hydrogenated amorphous silicon, with 10% H (modelled as H12Si108), reaction Si-H + H2 → Si-H + H2 of one molecule with one Si-H bond, at one 1.5 Å bond picked as typical, with the attacked Si bonded to H at 1.50, Si at 2.38, Si at 2.39 and Si at 2.41 Å, and the leaving H to 1 Si | transition-state theory on r²SCAN+rVV10 (remark: not checked against measurements; a learned potential made the glass; other bonds change too; some cells of the glass have a lower form; may be several orders of magnitude too high; no tunnelling or back reaction) | log10 of the rate in s⁻¹, normalized per bond, at the equilibrium gas loading for 1 bar and 25 °C -34.8
gaseous CoCl2Br, name: bromodichlorocobalt | r²SCAN-D4//ωB97X-D3(BJ) (remark: the triplet is spin-contaminated, so the true gap may differ much) | triplet–quintet electronic energy gap, E(triplet) − E(quintet) 1.12 eV
hydroxylated anatase TiO2(001) carrying 4.7 singly coordinated OH per nm², etch step *Ti + *OH + HF(g) + NH3(g) → *Ti-F + H2O(g) + NH3(g) (HF turning OH into H2O, with NH3 as the proton's relay), 1.28 nm² supercell | ωB97M-V//r²SCAN+rVV10 (remark: not checked against measurements; the product is barely a minimum) | reaction energy from the separated reactants to the adsorbed products, before desorption -1.55 eV | desorption energy of the two gaseous products together 1.13 eV
cubic Fe (Im-3m), hydrogen at an interstitial site, FM order, P_H2 = 1 bar, formation of compound phases not considered | r²SCAN on rescaled RPBE geometries (remark: this functional tends to overestimate metals' moments) | log10 of the equilibrium concentration of dissolved H in atoms per host atom at 100 °C -4.1 | log10 of the equilibrium concentration of dissolved H in atoms per host atom at 400 °C -3.5 | log10 of the equilibrium concentration of dissolved H in atoms per host atom at 800 °C -3.3
gas-phase dissociative electron attachment e⁻ + CHF=CF → CHF + CF⁻, parent molecule: 1,2-difluorovinyl radical | PBE0-D3(BJ)//ωB97X-D3(BJ) (remark: not checked against measurements) | thermodynamic energy threshold E_thr at 0 K 4.26 eV
gas-phase dissociation AlMe2(PH3) → AlMe(PH3) + CH3 | ωB97M-V//ωB97X-D3(BJ) (remark: not checked against measurements) | BDE at 0 K 2.00 eV
Li–Sr pair (neutral atoms, isolated), lowest-lying state found, measured from the free-atom dissociation limit | scalar-relativistic ωB97M-V (remark: not checked against measurements) | interaction energy ΔE_int at 1.4 Å 9.527 eV | interaction energy ΔE_int at 1.5 Å 7.184 eV | interaction energy ΔE_int at 1.6 Å 5.579 eV | interaction energy ΔE_int at 1.8 Å 3.643 eV | interaction energy ΔE_int at 2 Å 2.535 eV | interaction energy ΔE_int at 2.2 Å 1.792 eV
the reaction Al(N(CH3)2)2* + TiCl4* → Al(N(CH3)2)2Cl* + TiCl3* on Al-terminated γ-TiAl(110) | RPBE//rev-vdW-DF2 (remark: may include the slab's own magnetism; the program warned about an electronic state; close to its periodic image, so may depend on the cell's size; a lower minimum lies just before the saddle) | barrier height from the separately adsorbed reactants 0.56 eV
hcp/bcc Ru(0001)/Mo(001) heterointerface, listed bottom to top, common cell with 5:3 surface unit cells, peak strain 2.6%, successive crystals' close-packed directions rotated 14° | GGA-PBEsol (remark: the same calculation in r2SCAN missed its lab check; an idealized interface; a lower structure may exist) | work of adhesion between lower Ru and upper Mo 5.03 J/m^2
In+Nb co-substituted ZrO2 with the tetragonal P42/nmc structure (cation-site fractions: 3.12% In, 3.12% Nb), no applied stress, one SQS realization with cell contents Zr30InNbO64 | HSE (remark: not checked against measurements) | ε_∞ (mean) 4.74
rutile O2Sn, vacancy on O's site, q = +2, defect density 1×10²⁰ cm⁻³, without phonon-carrier scattering, orientational average | PBEsol (partly with r²SCAN force constants) + T-matrix and Boltzmann transport (remark: the same calculation in r2SCAN missed its lab check on dopants that give free carriers; the defect's scattering is probably a little low; a lower structure may have been missed; this charge state may not be the stable one) | relative lowering of the 300 K lattice thermal conductivity 27 % | excess thermal resistivity at room temperature 9.5 m K/kW
low-density a-InGaZnO4 (ρ = 4.75 g/cm³), H atom (neighbours Ga at 1.62 Å (which has 3 O), In at 2.19 Å (3 O); nearest O at 2.70 and 2.83 Å) at an O vacancy holding one H (charge 0; as H on metal; the missing O was bonded to 1 In, 1 Ga and 1 Zn; nearest metals In at 1.8 Å, Zn at 2.0 Å, Ga at 2.3 Å, In at 3.7 Å and Zn at 4.1 Å) | HSE06 on r²SCAN geometries (remark: not checked against measurements; a learned potential made the glass; this form is never the stable one in HSE06) | ¹H a_iso 103 MHz | smallest-magnitude eigenvalue of the ¹H hyperfine matrix 92.0 MHz | intermediate-magnitude principal value of the ¹H hyperfine tensor 93.0 MHz | ¹H hyperfine coupling tensor principal component (largest in magnitude) 124 MHz
reaction BrNO(g) → NBr(g) + O(g) | ωB97M-V//ωB97X-D3(BJ) (remark: not checked against measurements) | BDE at 0 K 5.44 eV
Lu–Bi pair (neutral atoms, isolated), lowest-lying state found, measured from the free-atom dissociation limit | scalar-relativistic Hartree-Fock (remark: not checked against measurements; lacks spin-orbit coupling, which matters here) | interaction energy ΔE_int at 1.2 Å 150.0 eV | interaction energy ΔE_int at 1.3 Å 101.6 eV | interaction energy ΔE_int at 1.4 Å 69.51 eV | interaction energy ΔE_int at 1.5 Å 47.89 eV | interaction energy ΔE_int at 1.6 Å 33.02 eV | interaction energy ΔE_int at 1.8 Å 15.79 eV
NH adsorbate layer on Si-terminated PtSi(011), indexed with b < a < c, supercell area of 1.58 nm² | rev-vdW-DF2 (remark: the surface itself rearranges) | work function at an adsorbate density of 0.6 nm⁻² 4.78 eV | average QTAIM (Bader) charge per adsorbate at 0.6 nm⁻² -1.42 e | work function at an adsorbate density of 7.6 nm⁻² 4.47 eV | average QTAIM (Bader) charge per adsorbate at 7.6 nm⁻² -1.26 e
gas-phase dissociative ionization e⁻ + SiH(NEt2) → Si(NEt2)⁺ + H + 2 e⁻ | B2GP-PLYP-D3(BJ)//ωB97X-D3(BJ) (remark: not checked against measurements) | thermodynamic energy threshold E_thr at 0 K 9.18 eV
the gas-phase dissociative electron attachment e⁻ + SiH2(OEt) → SiH2⁻ + OEt | PBE0-D3(BJ)//ωB97X-D3(BJ) (remark: not checked against measurements; a structure keeps a stray imaginary mode) | thermodynamic energy threshold E_thr at 0 K 2.46 eV
gas-phase dissociative ionization e⁻ + SiCl3(NHtBu) → SiCl2(NHtBu) + Cl⁺ + 2 e⁻ | B2GP-PLYP-D3(BJ)//ωB97X-D3(BJ) (remark: not checked against measurements) | thermodynamic energy threshold E_thr at 0 K 17.57 eV
BH3 adsorbed on Ru(0001) precovered with 11.8 F per nm², 1.02 nm² cell | rev-vdW-DF2 | q_Bader(ads) -0.03 e | change in work function due to adsorption 0.04 eV | highest harmonic wavenumber of the adsorbate 2151 1/cm
bare (111) face of copper, reaction C6H9* + H2 → hexyne + H* at a full inhibitor layer of 3-hexyne (bound by hexyne → C6H9* + ½ H2; 2.7 per nm²), surface cell area 1.48 nm² | optB88-vdW//r²SCAN+rVV10 (remark: r2SCAN+rVV10 missed its lab check on layers' densities and losses) | ΔE_rxn (separated reactants → adsorbed products) -1.02 eV | reaction energy including product desorption, relative to the separated reactants 0.27 eV | E_des of the gaseous product 1.30 eV
Ru–Sn pair (neutral atoms, isolated), lowest of the calculated electronic states | scalar-relativistic r²SCAN | E_HOMO at R = 0.8 Å -5.05 eV | E_HOMO at R = 0.9 Å -5.16 eV | E_HOMO at R = 1 Å -4.79 eV | E_HOMO at R = 1.1 Å -4.58 eV | E_HOMO at R = 1.2 Å -4.15 eV | E_HOMO at R = 1.3 Å -4.08 eV
Cl_O in amorphous In-Ga oxide (In:Ga = 1:1), mean value over the sites | DD-PBE0 (remark: a learned potential made the glass; not checked against measurements; some of its traps are shallow in r2SCAN, and may ionise in a larger cell) | (+1/−1) defect level below the bottom of the conduction band -0.38 eV
non-crystalline In–Ga–Zn oxide with [In]:[Ga]:[Zn] = 5:1:3, O atom (bonded to 2 In and 2 Zn; 2.62 Å from the defect) at interstitial H (charge -1; as H on metal; nearest metals In at 1.8 Å, Zn at 1.9 Å, In at 2.3 Å, Ga at 2.5 Å and Zn at 3.4 Å) | LAK on r²SCAN geometries (remark: such values missed their lab check; a learned potential made the glass; usually not the lowest form at this charge) | NQCC C_Q for ¹⁷O 2.33 MHz
vapor-phase conversion of MoOCl4 and BH3 into MoH(O)Cl3 and BH2Cl by exchange of ligands | PW6B95-D3(BJ)//ωB97X-D3(BJ) (remark: not checked against measurements) | enthalpy of reaction at 298 K -46.2 kJ mol⁻¹
*BCl2 → *BCl + *Cl on Mo(110) predosed with boron to 23.2 atoms nm⁻², supercell area of 1.12 nm² | harmonic transition-state theory on r²SCAN+rVV10//rev-vdW-DF2 (remark: the same calculation in rev-vdW-DF2 missed its lab check on clean surfaces' barriers) | lg(k_fwd/s⁻¹) at 200 °C 9.6 | lg(k_fwd/s⁻¹) at 300 °C 10.1 | lg(k_fwd/s⁻¹) at 400 °C 10.4 | log10 of the reverse rate coefficient in s⁻¹ per surface site at 300 °C, for unit coverages of the reacting species 3.0
diamond cubic Si (Fd-3m), vanadium at an interstitial site, charge 0, spin 5/2, about Td symmetry, nucleus: Si with 4 Si at 2.35 to 2.40 Å and 1 V at 2.72 Å, 2.72 Å from the atom with the most spin, mean of 6 alike | PBEsol on HSE06 geometries (remark: the ground state is unsure; rough, as it's sensitive to the k-mesh; the isotropic part lacks core polarization) | isotropic hyperfine interaction with the ²⁹Si nucleus 1.37 MHz | anisotropic ²⁹Si hyperfine constant b (A∥ = a + 2b) -1.68 MHz
cubic Pt (Fm-3m), free-standing 1.8 nm thick (110) film, d = 13 ML, current parallel to [001], T = 300 K | PBEsol + non-self-consistent spin-orbit coupling (remark: not checked against measurements) | ballistic conductance normalised to width 22.7 G₀/nm | Sharvin conductance per unit area 0.977 ×10¹⁵ S/m² | ballistic conductance per area normalized to the bulk value 0.555 | (σ/τ)/(σ/τ)_bulk at equal constant τ 0.295
C2H2 adsorbed on hydroxylated monoclinic HfO2(-111), with 2.3 terminal OH and 2.3 bridging OH per nm², coverage 0.76 per nm², intact | r²SCAN+rVV10 (remark: a bond of the surface opens; some Bader basins are ill defined) | total Bader charge summed over the adsorbate atoms, net of nuclear charge -0.05 e
cubic MgO (Fm-3m), bismuth on the magnesium site | G0W0 from r²SCAN + r²SCAN relaxation energies (remark: spin-orbit coupling matters here, and is left out; an unsure finite-size correction; the host's gap may be too narrow; not converged with the cell's size; not checked against measurements) | (+3/+2) defect level above the top of the valence band 1.89 eV | (+2/+1) defect level above the top of the valence band 2.21 eV
non-crystalline Al2O3 with 7.2 surface OH groups per square nanometer, reaction WF6 → WF5* + F*, surface cell area 1.11 nm² | rev-vdW-DF2//r²SCAN+rVV10 (remark: r2SCAN+rVV10 missed its lab check on barriers; a higher saddle may lie on the way; includes a surface proton's move; one patch of a glass that a learned potential made; other bonds change too; the saddle may be that of another motion; the slab has a lower form) | activation energy from the adsorbed state 0.32 eV
cubic AlRu (Pm-3m), free-standing 0.75 nm thick (100) film, thickness 5 atomic layers, two Al-terminated surfaces, plus an ordered top-side F adlayer, areal density 5.6 at./nm² | RPBE on rescaled r²SCAN geometries | DOS(E_F) normalised by the number of atoms in the conductor 0.402 states/(eV atom)
Hf0.5Zr0.5O2:(Al,Ta) in the polar Pca2₁ phase, on 3.12% and 3.12% of cation sites respectively, no applied stress, one SQS realization with cell contents Hf15Zr15AlTaO64 | GGA-PBEsol (remark: not checked against measurements) | ε_∞ (mean) 5.32